Relaxed structures from a DFT study of Mg on B's site next to Mg on B's site in BN (F-43m)

They can include metastable forms and reference structures, such as a clean host or a free molecule. Learned potentials proposed many of the starting structures, and made any amorphous part.

A periodic cell (B126Mg2N128, net moment 2 μB), relaxed in r2SCAN:
256
Lattice="-7.2192 7.2192 7.2192 7.2192 -7.2192 7.2192 7.2192 7.2192 -7.2192" pbc="T T T"
N 6.314 8.12 -6.314
B 7.23 5.428 -5.422
B 5.416 7.216 -5.411
N 4.518 4.506 -4.499
N 8.165 4.552 -4.522
N 6.318 6.316 -4.511
N 4.515 8.119 -4.508
B 3.569 3.64 -3.57
B 7.267 3.643 -3.637
B 5.416 5.411 -3.605
B 3.613 7.218 -3.603
B 7.214 7.219 -3.605
B 5.412 9.023 -3.609
N 8.178 2.744 -2.715
N 6.315 4.511 -2.71
N 4.51 6.318 -2.702
N 2.706 8.121 -2.707
N 6.311 8.121 -2.707
N 4.51 9.925 -2.713
N 4.336 2.864 -2.532
B 7.314 1.818 -1.791
B 5.385 3.638 -1.771
B 9.048 3.625 -1.808
B 3.597 5.432 -1.792
B 7.217 5.412 -1.809
B 5.412 7.22 -1.806
B 3.613 9.025 -1.811
B 3.535 1.871 -1.739
N 8.178 0.894 -0.865
N 6.313 2.707 -0.902
N 9.938 2.706 -0.903
N 8.12 4.509 -0.909
N 4.498 4.551 -0.862
N 2.699 6.329 -0.896
N 6.311 6.317 -0.906
N 4.515 8.123 -0.906
N 2.717 9.927 -0.915
N 2.62 2.76 -0.849
N 4.336 1.077 -0.746
B 3.569 0.039 0.031
B 7.267 -0.028 0.034
B 10.839 -0.005 0.008
B 1.767 1.818 0.028
B 5.385 1.839 0.029
B 9.048 1.801 0.016
B 12.634 1.8 -0.002
B 3.588 3.638 0.029
B 7.215 3.607 -0.003
B 10.832 3.6 -0.009
B 1.794 5.426 0.006
B 5.41 5.43 0.013
B 9.013 5.408 -0.012
B -0.003 7.223 0.002
B 3.615 7.226 -0.002
B 7.207 7.219 -0.011
B 1.824 9.029 -0.018
N 0.904 -0.894 0.9
N 4.518 -0.89 0.897
N 8.165 -0.912 0.942
N 11.737 -0.906 0.907
N 2.662 0.916 0.943
N 6.315 0.9 0.902
N 9.943 0.898 0.914
N 0.878 2.716 0.922
N 4.498 2.747 0.942
N 8.12 2.701 0.9
N 11.732 2.696 0.894
N 2.692 4.53 0.921
N 6.31 4.513 0.903
N 9.912 4.493 0.884
N 0.901 6.323 0.905
N 4.513 6.327 0.911
N 8.097 6.307 0.883
N -0.904 8.124 0.903
N 2.724 8.126 0.891
N 6.314 8.122 0.899
N 0.946 9.936 0.863
B 3.618 -1.795 1.798
B 7.23 -1.813 1.819
B 10.838 -1.812 1.815
B 1.791 0.007 1.821
B 5.416 0.004 1.802
B 9.044 -0.005 1.823
B -0.012 1.805 1.816
B 3.597 1.817 1.822
B 7.217 1.801 1.803
B 10.834 1.797 1.806
B 1.794 3.616 1.817
B 5.41 3.623 1.82
B 9.013 3.597 1.799
B -0.004 5.417 1.807
B 3.613 5.423 1.814
B 7.206 5.408 1.798
B 1.829 7.222 1.789
B 5.415 7.224 1.807
B 3.62 9.028 1.797
B 0.048 9.051 1.771
B -1.77 10.849 1.784
B 1.828 10.844 1.79
N -0.728 10.064 2.569
N 4.518 -2.702 2.704
N 8.123 -2.71 2.716
N 2.717 -0.89 2.707
N 6.318 -0.902 2.707
N 9.936 -0.903 2.72
N 0.89 0.904 2.719
N 4.51 0.908 2.708
N 8.121 0.9 2.708
N -0.908 2.706 2.711
N 2.699 2.714 2.719
N 6.311 2.704 2.708
N 9.919 2.695 2.7
N 0.901 4.514 2.714
N 4.513 4.52 2.718
N 8.097 4.492 2.698
N -0.906 6.316 2.707
N 2.719 6.317 2.708
N 6.313 6.316 2.706
N 0.958 8.129 2.67
N 4.516 8.124 2.707
N 2.726 9.936 2.697
B 3.62 -3.602 3.605
B 7.216 -3.61 3.613
B 1.824 -1.787 3.605
B 5.416 -1.801 3.607
B 9.01 -1.789 3.617
B 3.613 0.006 3.608
B 7.214 0.004 3.609
B 1.799 1.805 3.616
B 5.412 1.804 3.61
B 9.018 1.798 3.609
B -0.003 3.611 3.614
B 3.615 3.608 3.617
B 7.207 3.598 3.609
B 10.816 3.592 3.597
B -1.834 5.385 3.576
B 1.829 5.399 3.613
B 5.415 5.416 3.614
B 8.987 5.386 3.596
B 0.095 7.205 3.596
B 3.618 7.22 3.61
B 7.214 7.217 3.607
Mg -1.864 9.05 3.584
B 1.835 9.034 3.599
N -2.884 6.16 4.337
N 8.11 -4.507 4.517
N 2.724 -2.696 4.508
N 6.314 -2.704 4.511
N 9.882 -2.666 4.525
N 0.902 -0.902 4.51
N 4.515 -0.899 4.51
N 8.109 -0.89 4.513
N 2.706 0.902 4.512
N 6.311 0.902 4.512
N 0.902 2.706 4.514
N 4.515 2.703 4.514
N 8.109 2.695 4.511
N -0.904 4.512 4.514
N 2.724 4.5 4.516
N 6.314 4.509 4.513
N 9.882 4.471 4.499
N 0.958 6.279 4.52
N 4.516 6.316 4.515
N 8.11 6.311 4.507
N -0.564 8.121 4.512
N 2.721 8.121 4.512
N 6.315 8.121 4.512
B 7.214 -5.412 5.417
B 5.415 -3.612 5.41
B 8.987 -3.582 5.428
B 3.615 -1.804 5.407
B 7.207 -1.794 5.415
B 1.799 -0.001 5.408
B 5.412 0.001 5.414
B 9.018 0.006 5.415
B -0.006 1.805 5.41
B 3.613 1.798 5.416
B 7.214 1.8 5.414
B -1.803 3.612 5.41
B 1.824 3.591 5.419
B 5.416 3.606 5.417
B 9.01 3.593 5.407
B -3.65 5.383 5.375
B 0.048 5.38 5.442
B 3.62 5.407 5.419
B 7.216 5.414 5.411
Mg -1.864 7.193 5.44
B 1.835 7.208 5.425
B 5.417 7.22 5.413
B 3.618 9.023 5.414
N 8.11 -6.312 6.322
N 6.313 -4.511 6.318
N 4.513 -2.716 6.306
N 8.097 -2.688 6.326
N 2.699 -0.909 6.305
N 6.311 -0.899 6.316
N 0.89 0.901 6.304
N 4.51 0.897 6.316
N 8.121 0.905 6.316
N -0.901 2.707 6.316
N 2.717 2.694 6.317
N 6.318 2.706 6.317
N -2.701 4.517 6.304
N 0.946 4.472 6.327
N 4.518 4.507 6.32
N 8.123 4.515 6.308
N -4.52 6.324 6.309
N 2.726 6.306 6.327
N 6.316 6.322 6.311
N 4.516 8.118 6.317
N -0.728 6.178 6.455
B 7.216 -7.216 7.219
B 7.206 -3.604 7.226
B 5.41 -1.818 7.204
B 3.597 -0.013 7.202
B -1.803 1.807 7.215
B 1.791 1.797 7.203
B 5.416 1.8 7.222
B -3.601 3.616 7.209
B 0.011 3.596 7.227
B 3.618 3.599 7.226
B 7.23 3.617 7.205
B -5.412 5.421 7.212
B -1.77 5.394 7.24
B 1.828 5.399 7.234
B 5.419 5.422 7.211
N 6.31 -2.709 8.121
N 4.498 -0.943 8.082
N 2.662 0.889 8.08
N -2.702 2.71 8.117
N 0.904 2.698 8.124
N 4.518 2.694 8.127
N -4.498 4.524 8.11
N -0.893 4.484 8.149
N 2.721 4.5 8.133
N 6.326 4.539 8.094
B 5.41 -3.625 9.011
B 3.588 -1.834 8.995
B 1.767 -0.014 8.996
B 5.385 -0.034 8.995
B -0.003 1.801 9.024
B 3.569 1.765 8.993
B -1.8 3.601 9.032
B 1.807 3.602 9.031
N 4.336 0.727 9.77
N 4.498 -2.747 9.886
N 2.62 -0.956 9.873
N 0.891 0.897 9.921
N -0.903 2.702 9.932
N 2.699 2.699 9.934
B 3.535 -0.067 10.763
B -1.802 1.803 10.83
B 1.795 1.802 10.831
N 2.683 0.902 11.731
N -2.703 2.707 11.728
B 1.795 0.002 12.632

A periodic cell (B126Mg2N128, charge -1, net moment 1 μB), relaxed in r2SCAN:
256
Lattice="-7.2192 7.2192 7.2192 7.2192 -7.2192 7.2192 7.2192 7.2192 -7.2192" pbc="T T T"
N 6.316 8.118 -6.315
B 7.231 5.405 -5.398
N 4.518 4.517 -4.515
N 8.124 4.508 -4.501
N 6.319 6.317 -4.51
N 4.511 8.127 -4.51
B 3.62 3.618 -3.614
B 7.218 3.607 -3.603
B 10.793 3.634 -3.558
B 5.417 5.418 -3.611
B 3.614 7.226 -3.611
B 7.214 7.223 -3.608
B 5.412 9.023 -3.61
N 8.11 2.712 -2.701
N 2.724 4.524 -2.712
N 6.314 4.515 -2.707
N 9.883 4.553 -2.693
N 4.515 6.321 -2.709
N 2.706 8.122 -2.707
N 6.311 8.122 -2.707
N 11.568 2.859 -2.535
B 3.616 1.804 -1.805
B 7.216 1.808 -1.802
B 1.827 3.626 -1.808
B 5.414 3.608 -1.808
B 8.987 3.637 -1.784
B 3.614 5.416 -1.811
B 7.207 5.426 -1.8
B 5.412 7.221 -1.804
B 3.614 9.017 -1.802
B 1.824 10.81 -1.798
B 10.753 1.883 -1.726
N 0.96 0.894 -0.862
N 8.11 0.909 -0.897
N 2.718 2.706 -0.903
N 6.312 2.708 -0.901
N 9.838 2.759 -0.851
N 4.512 4.502 -0.914
N 8.095 4.534 -0.892
N 2.699 6.31 -0.915
N 6.31 6.321 -0.903
N 4.511 8.116 -0.903
N 2.718 9.913 -0.901
N 0.946 11.69 -0.891
N 11.568 1.074 -0.75
B 0.045 -0.028 0.036
B 3.62 -0.005 0.009
B 7.218 0.006 -0.002
B 10.793 0.052 0.025
B 1.827 1.801 0.017
B 5.414 1.801 -0.001
B 8.987 1.826 0.028
B 12.592 1.839 0.028
B 3.61 3.601 -0.008
B 7.205 3.618 0.009
B 1.792 5.407 -0.012
B 5.405 5.401 -0.013
B 3.596 7.205 -0.014
B 1.793 9.012 -0.013
B 0.012 10.813 0.01
B 3.62 10.816 0.01
N 0.946 -0.913 0.944
N 4.518 -0.905 0.908
N 8.124 -0.892 0.899
N 11.739 -0.89 0.898
N 2.724 0.897 0.915
N 6.314 0.902 0.906
N 9.883 0.916 0.944
N 0.9 2.7 0.901
N 4.512 2.695 0.893
N 8.095 2.717 0.924
N 2.691 4.493 0.883
N 6.309 4.511 0.902
N 0.876 6.307 0.882
N 4.5 6.274 0.861
N 2.663 8.108 0.862
N 0.905 9.916 0.907
N 4.52 9.914 0.908
N -0.892 11.703 0.931
B 3.62 -1.814 1.818
B 7.231 -1.789 1.796
B 10.839 -1.792 1.796
B 1.824 -0.006 1.825
B 5.417 -0.002 1.809
B 9.012 0.013 1.819
B 12.636 0.004 1.801
B -0.005 1.799 1.802
B 3.614 1.798 1.807
B 7.207 1.809 1.817
B 10.815 1.819 1.82
B -1.814 3.623 1.819
B 1.792 3.597 1.797
B 5.405 3.596 1.792
B 9.011 3.618 1.818
B -0.015 5.406 1.797
B 3.582 5.386 1.777
B 7.21 5.419 1.81
B -1.806 7.223 1.807
B 1.768 7.199 1.778
B 5.373 7.185 1.778
B -0.001 9.018 1.808
B 3.574 8.973 1.781
B -1.798 10.821 1.814
B 1.812 10.817 1.818
N 4.349 7.95 2.556
N 4.52 -2.712 2.72
N 8.166 -2.666 2.697
N 2.718 -0.903 2.722
N 6.319 -0.901 2.708
N 9.937 -0.889 2.707
N 0.902 0.899 2.71
N 4.515 0.901 2.712
N 8.109 0.905 2.721
N -0.909 2.703 2.709
N 2.699 2.695 2.701
N 6.31 2.706 2.712
N 9.918 2.715 2.721
N -2.707 4.522 2.72
N 0.876 4.491 2.698
N 4.5 4.47 2.665
N 8.119 4.514 2.715
N -0.907 6.316 2.707
N 2.618 6.266 2.656
N 6.314 6.316 2.707
N -2.704 8.125 2.708
N 0.891 8.116 2.703
N -0.903 9.92 2.714
N 2.702 9.916 2.718
B 3.533 7.141 3.532
B 7.264 -3.574 3.582
B 1.793 -1.791 3.623
B 5.417 -1.809 3.614
B 9.044 -1.786 3.604
B 3.614 -0.002 3.617
B 7.214 0.001 3.614
B 1.799 1.799 3.608
B 5.412 1.806 3.611
B 9.018 1.807 3.616
B -3.605 3.608 3.617
B -0.012 3.598 3.606
B 3.596 3.595 3.596
B 7.214 3.613 3.616
B -1.806 5.417 3.614
B 1.768 5.387 3.59
B 5.373 5.387 3.576
B -3.603 7.22 3.611
B -0.004 7.217 3.608
B -1.803 9.023 3.612
B 1.801 9.018 3.617
Mg 5.359 9.042 3.592
N 4.349 6.165 4.341
N 8.179 -4.472 4.504
N 6.316 -2.705 4.509
N 0.89 -0.889 4.515
N 4.511 -0.901 4.518
N 8.122 -0.9 4.509
N 2.706 0.903 4.513
N 6.311 0.903 4.513
N -2.705 2.704 4.515
N 0.89 2.695 4.511
N 4.511 2.706 4.507
N 8.122 2.706 4.516
N -4.496 4.5 4.518
N -0.906 4.509 4.513
N 2.663 4.471 4.499
N 6.316 4.51 4.516
N -2.704 6.317 4.516
N 0.891 6.312 4.506
N -4.5 8.122 4.513
N -0.905 8.122 4.513
N 2.686 8.122 4.513
N -2.704 9.926 4.509
B 7.314 -5.398 5.431
B 5.373 -3.582 5.449
B 3.596 -1.79 5.429
B 7.214 -1.808 5.409
B 1.799 0.006 5.417
B 5.412 0 5.414
B 9.018 -0.002 5.409
B -0.005 1.802 5.414
B 3.614 1.807 5.408
B 7.214 1.804 5.412
B -1.802 3.606 5.417
B 1.793 3.596 5.402
B 5.417 3.614 5.411
B -3.599 5.407 5.42
B -0.001 5.417 5.409
B 3.574 5.39 5.363
B 7.264 5.379 5.443
B -5.386 7.208 5.427
B -1.803 7.221 5.413
B 1.801 7.226 5.409
Mg 5.359 7.201 5.433
N 6.314 -4.511 6.318
N 8.119 -2.709 6.31
N 2.699 -0.889 6.325
N 6.31 -0.901 6.313
N 0.902 0.906 6.316
N 4.515 0.904 6.314
N 8.109 0.901 6.305
N -0.9 2.707 6.316
N 2.718 2.708 6.304
N 6.319 2.706 6.317
N -2.701 4.507 6.32
N 0.905 4.517 6.307
N 4.52 4.517 6.305
N -4.493 6.306 6.329
N -0.903 6.323 6.311
N 2.702 6.327 6.307
N -2.704 8.118 6.317
N 4.5 -2.665 6.361
N 6.492 6.18 6.454
B 3.582 -3.581 7.248
B 7.21 -3.614 7.215
B 1.792 -1.792 7.228
B 5.405 -1.791 7.233
B -0.005 0.006 7.223
B 3.614 0.007 7.218
B 7.207 -0.004 7.208
B -1.803 1.801 7.224
B 1.824 1.812 7.201
B 5.417 1.807 7.217
B 0.012 3.619 7.204
B 3.62 3.619 7.207
B -5.391 5.397 7.237
B -1.798 5.423 7.211
B 1.812 5.427 7.207
B 5.449 5.396 7.238
N 2.691 -2.688 8.142
N 6.309 -2.706 8.123
N 0.9 -0.895 8.124
N 4.512 -0.89 8.132
N -0.903 0.906 8.12
N 2.724 0.908 8.11
N 6.314 0.903 8.119
N 0.946 2.718 8.081
N 4.518 2.71 8.117
N -4.497 4.499 8.135
N -0.892 4.54 8.094
N 2.722 4.525 8.109
N 4.5 -4.469 8.165
B 3.61 -1.796 9.034
B 1.827 0.004 9.008
B 0.045 1.833 8.99
B 3.62 1.81 9.017
B -1.77 3.628 9.006
B 1.828 3.627 9.007
N -0.728 2.844 9.79
N 2.718 -0.901 9.928
N 0.959 0.911 9.887
N 2.726 2.718 9.916
B 1.827 -1.821 10.833
B 0.095 -0.016 10.813
B 1.833 1.816 10.818
N 0.96 -0.942 11.74
N -0.547 0.902 11.732

A periodic cell (B126Mg2N128, charge -2), relaxed in r2SCAN:
256
Lattice="-7.2192 7.2192 7.2192 7.2192 -7.2192 7.2192 7.2192 7.2192 -7.2192" pbc="T T T"
B 5.425 7.204 -5.401
N 6.319 6.307 -4.509
N 4.522 8.1 -4.487
B 3.609 3.612 -3.606
B 5.421 5.406 -3.604
B 3.614 7.207 -3.599
N 2.707 4.512 -2.703
N 6.313 4.507 -2.707
N 4.51 6.313 -2.701
N 2.707 8.119 -2.706
B 3.612 1.808 -1.809
B 10.86 1.784 -1.767
B 1.803 3.61 -1.804
B 5.421 3.613 -1.809
Mg 8.999 3.585 -1.784
B 3.61 5.413 -1.804
B 7.198 5.446 -1.767
B 5.401 7.232 -1.795
B 3.604 9.027 -1.804
B 1.807 10.831 -1.808
N 2.709 2.711 -0.907
N 6.318 2.718 -0.913
N 0.904 4.505 -0.902
N 4.509 4.518 -0.902
N 2.704 6.312 -0.907
N 6.274 6.36 -0.889
N 4.498 8.132 -0.903
N 2.703 9.927 -0.907
N 10.091 2.558 -0.742
N 7.972 4.678 -0.742
B 1.813 1.805 -0.004
B 5.425 1.819 -0.015
B 9.074 1.783 0.028
B 0.013 3.594 0.012
B 3.613 3.617 -0.006
B 7.197 3.66 0.028
B 1.801 5.407 -0.006
B 5.4 5.43 0.012
B 3.6 7.219 -0.004
B 1.797 9.016 -0.01
N -0.882 0.881 0.919
N 2.713 0.916 0.883
N 6.331 0.917 0.884
N 9.94 0.861 0.944
N 0.916 2.699 0.91
N 4.513 2.723 0.889
N 8.131 2.718 0.905
N -0.862 4.497 0.944
N 2.707 4.512 0.902
N 6.275 4.526 0.944
N 0.9 6.301 0.889
N 4.498 6.325 0.91
N 2.7 8.107 0.883
N 0.889 9.913 0.881
B 1.818 0.01 1.788
B 5.433 0.019 1.78
B 9.037 -0.012 1.814
B 0.015 1.793 1.819
B 3.619 1.823 1.784
B 7.232 1.819 1.793
B 10.85 1.778 1.837
B -1.779 3.588 1.837
B 1.811 3.606 1.81
B 5.402 3.623 1.814
B 9.03 3.616 1.803
B 0.011 5.4 1.814
B 3.602 5.417 1.81
B 7.192 5.436 1.837
B 1.794 7.201 1.784
B 5.398 7.23 1.819
B -0.019 9.005 1.78
B 3.595 9.014 1.788
B 1.792 10.816 1.786
B -0.011 12.62 1.788
N 2.717 -0.861 2.649
N 2.697 9.885 2.649
N 0.86 11.721 2.649
N 8.123 -2.703 2.706
N 6.362 -0.889 2.659
N 9.929 -0.915 2.718
N 0.911 0.899 2.71
N 4.525 0.948 2.659
N 8.135 0.909 2.702
N -0.882 2.697 2.732
N 2.711 2.709 2.706
N 6.323 2.721 2.702
N 9.933 2.702 2.716
N -2.703 4.505 2.716
N 0.914 4.509 2.718
N 4.499 4.515 2.718
N 8.116 4.519 2.716
N -0.91 6.303 2.702
N 2.702 6.314 2.706
N 6.295 6.327 2.732
N 0.888 8.075 2.659
N 4.502 8.125 2.71
N -0.949 9.912 2.659
B 1.817 -1.817 3.532
B 7.211 -3.602 3.615
B 5.443 -1.766 3.566
B 9.024 -1.808 3.613
B 0.01 -0.011 3.621
B 3.648 0.029 3.566
B 7.235 0.013 3.594
B -1.796 1.795 3.624
B 1.812 1.797 3.615
B 5.427 1.821 3.594
B 9.031 1.808 3.607
B -3.608 3.607 3.611
B 0.011 3.604 3.621
B 3.606 3.61 3.613
B 7.222 3.617 3.607
B -1.809 5.407 3.607
B 1.807 5.414 3.613
B 5.402 5.419 3.621
B -0.013 7.203 3.594
B 3.601 7.227 3.615
B -1.821 9.011 3.594
B 1.765 8.995 3.566
B -0.03 10.789 3.566
N 2.707 -2.707 4.19
N 4.667 -0.747 4.345
N 0.746 9.77 4.345
N 4.514 -4.515 4.519
N 8.122 -4.508 4.518
N 6.319 -2.703 4.512
N 0.899 -0.9 4.519
N 8.123 -0.902 4.508
N -0.905 0.904 4.52
N 2.711 0.905 4.513
N 6.356 0.942 4.5
N -2.707 2.706 4.515
N 0.906 2.708 4.518
N 4.512 2.709 4.508
N 8.131 2.717 4.51
N -4.513 4.512 4.513
N -0.901 4.511 4.513
N 2.707 4.512 4.516
N 6.314 4.512 4.513
N -2.718 6.306 4.51
N 0.901 6.314 4.508
N 4.508 6.315 4.518
N -4.513 8.124 4.513
N -0.943 8.082 4.5
N 2.702 8.119 4.512
N -2.71 9.925 4.508
Mg 3.633 -1.781 5.435
B 7.212 -1.809 5.41
B 5.438 0.024 5.363
B 9.021 -0.003 5.41
B -0.014 1.818 5.424
B 3.605 1.798 5.41
B 7.23 1.816 5.403
B -1.808 3.614 5.415
B 1.805 3.609 5.416
B 5.411 3.607 5.41
B -3.613 5.412 5.411
B 0.002 5.417 5.41
B 3.608 5.415 5.416
B 7.222 5.41 5.415
B -5.41 7.216 5.415
B -1.817 7.207 5.403
B 1.808 7.226 5.41
B 5.427 7.206 5.424
B -0.025 8.999 5.363
B 5.434 -3.642 5.452
B 1.772 0.02 5.452
N 6.359 -4.555 6.33
N 6.315 -0.913 6.307
N 0.859 0.945 6.33
N 4.501 0.901 6.307
N 8.119 0.898 6.308
N -0.914 2.72 6.316
N 2.7 2.71 6.317
N 6.312 2.705 6.308
N -2.709 4.515 6.312
N 0.906 4.514 6.312
N 4.507 4.51 6.312
N 8.122 4.508 6.312
N -4.509 6.316 6.312
N -0.899 6.319 6.308
N 2.713 6.314 6.317
N 6.327 6.303 6.316
N -6.304 8.111 6.316
N -2.706 8.126 6.308
N 0.912 8.123 6.307
N 4.554 8.079 6.33
N 4.66 -2.873 6.477
N 2.541 -0.754 6.477
B 5.442 -5.443 7.245
B 5.436 -1.856 7.247
B -0.029 0.028 7.245
B 3.558 0.022 7.247
B 7.207 -0.014 7.204
B -1.818 1.817 7.222
B 1.789 1.819 7.231
B 5.399 1.793 7.204
B -3.613 3.612 7.217
B -0.001 3.619 7.215
B 3.602 3.606 7.214
B 7.211 3.602 7.209
B -5.413 5.412 7.217
B -1.798 5.421 7.209
B 1.811 5.418 7.214
B 5.414 5.405 7.215
B -7.208 7.207 7.222
B -3.603 7.227 7.209
B 0.014 7.23 7.204
B 3.624 7.205 7.231
B 3.682 -3.683 7.285
B 1.731 -1.732 7.285
N 2.707 -2.707 8.141
N 4.501 -0.913 8.124
N -0.924 0.923 8.138
N 6.301 0.887 8.103
N -2.711 2.71 8.111
N 0.894 2.721 8.129
N 4.495 2.706 8.108
N -4.513 4.512 8.109
N -0.889 4.518 8.102
N 2.707 4.512 8.121
N 6.302 4.506 8.102
N -6.314 6.314 8.111
N -2.695 6.33 8.1
N 0.918 6.318 8.108
N 4.519 6.303 8.129
N 4.562 -4.563 8.206
N 0.851 -0.852 8.206
N 2.692 0.943 8.163
B 3.602 -1.812 9.022
B 5.4 -0.014 9.012
B -0.012 1.82 9.038
B 3.595 1.817 9.033
B -1.795 3.623 9.007
B 1.801 3.616 9.029
B 5.395 3.599 9.003
B -3.598 5.427 9.005
B 0.018 5.425 9.003
B 3.612 5.407 9.029
B 1.783 0.026 9.056
N 2.699 -0.898 9.936
N 4.498 0.896 9.921
N -0.906 2.716 9.929
N 2.704 2.72 9.937
N -2.666 4.522 9.868
N 4.509 4.508 9.925
N 0.891 0.924 9.951
B 1.801 -1.802 10.83
B -0.01 0.009 10.843
B 3.602 -0.004 10.827
B -1.816 1.816 10.84
B 1.799 1.816 10.84
B -3.623 3.622 10.751
N 0.901 -0.902 11.735
N -0.901 0.9 11.739
B 0.012 1.791 12.643
